First-principles data

Within r²SCAN, TiTaGe₂ in #123 is found to have a density of states within about 0.2 eV of the Fermi level of 0.693 states/eV per atom and a mean Fermi velocity of 4.033 10⁵ m/s.
ThCr2Si2-type BaRh₂As₂ in #139 (+2% axial strain in the [100] direction) was studied in r²SCAN, where its volume equals 22 Å³/atom.
Within MACE-MPA-0 (machine-learned potential), MgZnGe2O6 in R3 (-2% biaxial strain in the (0001) plane) is found to have an energy relative to the unstrained cell of 10.93 meV/atom and a mean in-plane stress, positive in tension of -8.800 GPa.
In₂BiBr in #44 (biaxially strained by +2.25% in the (001) plane) was studied in GGA-PBEsol, where its density of states within about 0.2 eV of the Fermi level equals 0.338 states/eV per atom, its mean Fermi velocity equals 6.394 10⁵ m/s, its energy relative to the unstrained cell equals 6.840 meV/atom and its mean in-plane stress, positive in tension equals 1.417 GPa.